First-principles data

YAG (YAG), cadmium dopant on an aluminum site, Wyckoff 16a site, 6-fold coordinated by O, mean neighbour distance 1.92 Å; r²SCAN with HSE06 band edges + a polaron self-interaction correction (remark: may be too deep; the host's gap may be too narrow; this method missed its lab check); (-/0) acceptor level above the valence band 1.68 eV; (-/0) acceptor level below the conduction band 4.57 eV
SiO2/Si(001) under 1.5% biaxial compressive strain, Si atom (bonded to 3 Si at 2.35 to 2.51 Å; 2.0 Å from the defect's centre; 6.2 Å into the Si from the interface) at a Si vacancy (charge 0; 7.7 Å into the Si from the interface) in a stack; r²SCAN ΔSCF on HSE06 geometries (remark: atoms' shifts narrowly missed their lab check; one small model of the interface; the frozen core made Si's shifts 12% too large in test molecules); Si 2p binding energy shift with respect to the average in the interior of defect-free silicon 0.12 eV
hexagonal lanthana (space group P-3m1), nickel dopant on a lanthanum site, charge -2, spin 1/2, about C1 symmetry, nucleus: La with 7 O at 2.33 to 2.98 Å, 3.51 Å from the atom with the most spin, mean of 2 alike; DD-PBE0 on HSE06 geometries; Voronoi spin population of the atom 0.001 electrons
reaction Al(N(CH3)2)3Cl* → Al(N(CH3)2)2Cl* + N(CH3)2* on Al/Cu-terminated θ-CuAl2(101); harmonic transition-state theory on optB88-vdW//rev-vdW-DF2 (remark: the same calculation in rev-vdW-DF2 missed its lab check on barriers; the surface itself rearranges; the barrier may be too low, as DFT didn't follow the whole path); log10 k_f(200 °C) in s⁻¹ 11.7; log10 k_f(300 °C) in s⁻¹ 11.9; log10 k_f(400 °C) in s⁻¹ 12.1; log₁₀(k_−1/s⁻¹), reverse step, per site with θ = 1 for each reacting adsorbate, T = 300 °C 6.5